- (2×2)-O/Ru(0001) (0.25 ML, hcp hollow), Cl atom (bonded to W, and to 2 Ru of the surface) of intact adsorbed WCl5, coverage 0.99 per nm²: r2SCAN+rVV10 bond length Cl-W 2.55 Å, bond length Cl-Ru (to the surface) 2.46 Å, height above the adsorbate-free surface's top heavy atom 1.0 Å
- clean TiN(100), Cl atom (in Cl4W; bonded to W, and to Ti of the surface; one of 4 alike) of the adsorbed product of the step WCl5 → WCl4* + Cl*, coverage 0.86 per nm²: r2SCAN+rVV10 (remark: may be in another magnetic state; the product may have lower forms) bond length Cl-W 2.42 Å, bond length Cl-Ti (to the surface) 2.48 Å, height above the adsorbate-free surface's top heavy atom 2.5 Å